DFT results

Sc$_{2}$BiSbSe$_{4}$Te$_{2}$, 2D sheet, -2% biaxial strain in its plane by WC => average electron effective mass 0.87 m0
cubic titanium(IV) carbide in Fm$\bar{3}$m, on the lattice of HfC by AM05 => density of states within about 0.2 eV of the Fermi energy 0.177 states/eV per atom, Fermi velocity averaged over the Fermi surface 5.331 10⁵ m/s, arithmetic mean of the Voigt and Reuss shear moduli 100.9 GPa, Hill-averaged Young's modulus 226.9 GPa, elastic modulus C$_{11}$ 188.0 GPa, elastic modulus C$_{12}$ 57.01 GPa [experiment: unstrained TiC (face centered cubic, Fm-3m): shear modulus = 186 GPa; unstrained TiC (phase not stated): Young's modulus = 450 GPa (fibre, tensile modulus)]
hexagonal boron nitride, +1.5% uniaxial strain along [1-100] by rev-vdW-DF2 => ⟨ε$_{⊥}$⟩ -0.104 %
NiMn in P4/mmm by LDA (remark: doubtful: the run may have ended in a false, metastable or unconverged electronic or spin state) => formation enthalpy 0.0 eV per atom
tetragonal LaLuAl$_{2}$O$_{6}$ in I$\bar{4}$2m by PBE+D4 => hole effective mass (harmonic mean over directions) 1.046 m0
Ti2N2O in Cmc21, +3.6% shear strain between [100] and [001] by LDA => average electron effective mass 0.93 m0
antiperovskite Sc$_{3}$InN in Pm$\bar{3}$m, -4.5% biaxial strain in the (001) plane by PBE => density of states within about 0.2 eV of the Fermi energy 0.440 states/eV per atom, elastic strain energy 62.13 meV per atom, average in-plane stress (tensile positive) -13.66 GPa
monoclinic As$_{3}$Sb in Pm, -0.8% uniaxial strain along [001] by PET-OMat-S (machine-learned potential) => volume per atom 25 Å3/atom
rhombohedral MgZn$_{3}$O$_{4}$ in R3m, -3% uniaxial strain along [1-100] by rigid-ion Morse (force field) => volume per atom 12 Å3/atom
tetragonal Cs$_{2}$AuInI$_{6}$ in P4/mmm by PBEsol => density of states within about 0.2 eV of the Fermi energy 0.112 states/eV per atom
orthorhombic InGaAlSb$_{3}$ in Imm2, -1% biaxial strain in the (100) plane by B3LYP => calculated E$_{g}$ 1.2 eV
orthorhombic BaV$_{2}$O$_{4}$ in Pca2$_{1}$ by r²SCAN => magnetization M 0.0 μ_B/atom
orthorhombic Ga$_{2}$AlAs$_{2}$Sb in Imm2, +1.5% uniaxial strain along [100] by r²SCAN => maximum first-shell bond length around antimony 2.625 Å, ⟨ε$_{⊥}$⟩ -0.344 %
tetragonal Hf$_{2}$ZrTiSe$_{8}$ in P$\bar{4}$2m by LDA (remark: doubtful: the gap is so narrow that the bands may be crossed or inverted) => calculated smallest valence-to-conduction band gap at the same k-point 0.152 eV
ZrTiTe$_{4}$, 2D sheet, -0.75% biaxial strain in its plane by PBEsol => avg. NN distance r$_{NN}$ 2.781 Å, z$_{max}$ − z$_{min}$ of the atomic positions 3.651 Å, d$_{min}$(Te–first shell) 2.764 Å, maximum first-shell bond length around tellurium 2.854 Å
tetragonal Al$_{4}$P$_{3}$As in I$\bar{4}$2m, +0.5% biaxial strain in the (001) plane by rSCAN => average electron effective mass 0.31 m0